HfZnBi (I4/mmm, no. 139), strained +4.5% in shear between [110] and [001] | OFR2 | theoretical bandgap 0.0 eV
Sn2Pb3Si3 (Amm2) | DFT-r2SCAN | theoretical bandgap 0.0 eV
rock-salt ScN, +0.5% isotropic strain within the (001) plane | DFT-PBEsol | theoretical bandgap 0.0 eV [measured: unstrained ScN (Fm-3m): band gap 0.9 eV]
LiZnCdGaSe₄ (I4̄, no. 82), +0.75% isotropic strain within the (110) plane | DFT-HSE06 | theoretical bandgap 2.5 eV
Rb₂AuNiF₆ (Fm3̄m, no. 225) | AM05 | theoretical bandgap 0.0 eV
NbMoN₂ (P3̄m1, no. 164) | SCAN | theoretical bandgap 0.0 eV
Mn2GeCl6 (C2/m), on the lattice of Mn2GeBr6 | HISS | theoretical bandgap 4.7 eV
Ga₇Bi₂ (P3̄1m, no. 162) | DFT-HSE06 | theoretical bandgap 0.0 eV
Sr₂ScAuO₆ (Fm3̄m, no. 225) | PBEsol0 | theoretical bandgap 3.9 eV
ordered Hf₀.₅Zr₀.₅Mo₂O₈ (Pm, no. 6) | CAM-B3LYP | theoretical bandgap 8.0 eV
ZrCoGe (Pnma, no. 62), ε_[010] = -2%, uniaxial | DFT-PBEsol | theoretical bandgap 0.0 eV
LaYbH₂O₄ (Pm, no. 6), -0.8% isotropic strain within the (100) plane | DFT-PBEsol (remark: 4f levels left out) | theoretical bandgap 3.8 eV
TiMo₃V₂N₆ (P3m1, no. 156) | DFT-r2SCAN | theoretical bandgap 0.0 eV
ordered Hf₀.₅Ti₀.₅S₀.₅SeTe₀.₅ (Pm, no. 6), strained +2.25% in shear between [001] and [010] | SCAN+rVV10 | theoretical bandgap 0.0 eV
HfSnMnN (Cmcm, no. 63) | DFT-HSE06 | theoretical bandgap 0.0 eV
B2 VRu, +2.4% [111] uniaxial strain, lateral dimensions fixed | DFT-PBEsol | theoretical bandgap 0.0 eV [measured: unstrained VRu (CsCl type, Pm-3m): band gap 0 eV (a metal, no gap)]